Simulation summary

[RPBE on r2SCAN geometries] V (vanadium metal) [Im-3m], glide on (110) with slip vector 1/2[1-11], 2% in-plane biaxial compression (remark: not checked against measurements): unstable stacking energy, atoms relaxed only perpendicular to the fault plane = 651 mJ/m²
[HSE06 on r2SCAN geometries] C (carbon) [Fd-3m], glide on (111) with slip vector 1/2[1-10], shuffle-set slip, 10×10²⁰ valence-band holes per cubic centimeter (remark: not checked against measurements): unstable stacking energy, atoms relaxed only perpendicular to the fault plane = 9766 mJ/m²
[LDA on r2SCAN geometries] SiC (carborundum) [P6₃mc], glide on (0001) with slip vector 1/3[2-1-10], 4H polytype, shuffle set, p = 10×10²⁰ cm⁻³ (remark: not checked against measurements): unstable stacking fault energy γ_usf with in-plane relaxation also allowed = 3667 mJ/m²
[PBEsol on r2SCAN geometries] NiSi₂ (nickel disilicide) [Fm-3m], glide on (111) with slip vector 1/2[1-10], 1.55 Å between the planes across the cut, 3% out-of-plane compressive strain, constant-stress enthalpy including the work done against the normal load (remark: not checked against measurements): unstable stacking fault energy γ_usf with in-plane relaxation also allowed = 1214 mJ/m²